According to optB88-vdW, ReTe2 [P63/mmc] has a bulk elastic modulus of 40 GPa.

According to PBEsol, GeSi4C5 [R3m] has a bulk elastic modulus of 214 GPa.

At the PBEsol level, half-Heusler LiMgSb shows a bulk elastic modulus of 39 GPa.

According to HSE06, Hf2RuPd [Fm-3m] has a bulk elastic modulus of 181 GPa.

At the PBEsol level, YAlO3 [P21/m] shows a bulk elastic modulus of 144 GPa. When YAlO3 (GdFeO3-type perovskite, Pnma) is measured, the bulk modulus is 192 GPa (isothermal, from high-pressure compression).

According to SevenNet-l3i5 (machine-learned potential), Ag2CdGeTe4 [I-4] has a bulk elastic modulus of 34 GPa.

At the PBEsol level, Rh3Ga2Al [P4/mmm] shows a bulk elastic modulus of 212 GPa.

According to rev-vdW-DF2, Hf3Sn [Pm-3n] has a bulk elastic modulus of 116 GPa.

At the PET-MAD-S 1.6 (machine-learned potential) level, TiVTa6 [P4/mmm] shows a bulk elastic modulus of 138 GPa.

At the PET-OMat-S (machine-learned potential) level, CaMn2NP [Cmcm] shows a bulk elastic modulus of 131 GPa.

At the PBEsol level, CaTa2O6 [P4/mmm] shows a bulk elastic modulus of 211 GPa.

According to SevenNet-l3i5 (machine-learned potential), MoCo5RhGa [Pmmm] has a bulk elastic modulus of 188 GPa.

At the PBEsol level, Hf4CO3 [Pm-3m] shows a bulk elastic modulus of 229 GPa.

According to SevenNet-l3i5 (machine-learned potential), CdRuF6 [R-3] has a bulk elastic modulus of 18 GPa.

At the PET-OMat-S (machine-learned potential) level, V2TaNbC4 [P2/m] shows a bulk elastic modulus of 281 GPa.

According to r2SCAN, Sc3CuO6 [P-1] has a bulk elastic modulus of 185 GPa.

According to PBEsol, Hg5Se4Te [R3m] has a bulk elastic modulus of 49 GPa.

According to PBEsol, Zr2InN [R3m] has a bulk elastic modulus of 143 GPa.

At the PBEsol level, RbCdYBrCl5 [P1] shows a bulk elastic modulus of 14 GPa.

According to SevenNet-l3i5 (machine-learned potential), Sc3Se2P2 [C2/m] has a bulk elastic modulus of 60 GPa.

According to r2SCAN, GaSb-I has a bulk elastic modulus of 52 GPa. As measured, it has a bulk modulus of 56.5 GPa.

At the PET-OMat-S (machine-learned potential) level, CoGa2Se4 [I-42m] shows a bulk elastic modulus of 39 GPa.

According to PBEsol, LaSc2Ga2 [I4/mmm] has a bulk elastic modulus of 68 GPa.

According to PET-OMat-S (machine-learned potential), Ti5S4 [I4/m] has a bulk elastic modulus of 98 GPa.

According to PBEsol, Cu2Te2S [C2/m] has a bulk elastic modulus of 70 GPa.

According to PET-OMat-S (machine-learned potential), Hf2Ti2CN3 [P4mm] has a bulk elastic modulus of 248 GPa.

According to PBEsol, YHfNbO6 [P-31c] has a bulk elastic modulus of 157 GPa.

At the LDA level, ScCu2Al3 [P6/mmm] shows a bulk elastic modulus of 118 GPa.

According to PET-OMat-S (machine-learned potential), MnPtBr6 [R-3] (remark: not the ground state) has a bulk elastic modulus of 28 GPa.

At the MACE-MPA-0 (machine-learned potential) level, Sc5Nb2O12 [C2/m] shows a bulk elastic modulus of 143 GPa.

According to PET-OMat-S (machine-learned potential), InGa2AlSb4 [I-4] has a bulk elastic modulus of 44 GPa.

At the MACE-MPA-0 (machine-learned potential) level, Ag4AuSn [C2] shows a bulk elastic modulus of 72 GPa.